Ag2Cu2Al3 (I4mm, No. 107), (001) biaxial strain, ε = +1%
functional: r2SCAN
strain normal to the (001) plane: -1.394 %

TaNbO5 (Pmc21, No. 26), uniaxial strain ε = +1.5% along [010]
functional: PBE
energy relative to the unstrained cell: 0.191 meV/atom
uniaxial stress, positive in tension: 0.396 GPa